According to r²SCAN, the recoil ejection of Cl from the surface of pristine Si(100) in the p(2×2) buckled-dimer reconstruction after an uptake of 13.5 Cl atoms nm⁻² (outermost Cl atom with 1 Cl-Si bond to the surface, recoil along the outward surface normal, 1.18 nm² cell, 0 K) has an initial length of the Cl–Si bond to the surface of 2.04 Å and a Bader charge on the kicked Cl atom before the kick of -0.72 e.